Calculated properties

We ran G0W0@ωB97X-D3(BJ)//ωB97X-D3(BJ) on gaseous Co(acac)(C4H6) (name: (acetylacetonato)(butadiene)cobalt) (remark: not checked against measurements; spin-contaminated) and found that its ionization energy of occupied level 31, counted from the highest, degenerate levels grouped is 16.1 eV, its ionization energy of occupied level 32, counted from the highest, degenerate levels grouped is 16.2 eV, its ionization energy of occupied level 33, counted from the highest, degenerate levels grouped is 16.9 eV, its ionization energy of occupied level 34, counted from the highest, degenerate levels grouped is 17.4 eV, its ionization energy of occupied level 35, counted from the highest, degenerate levels grouped is 17.8 eV and its ionization energy of occupied level 36, counted from the highest, degenerate levels grouped is 19.1 eV.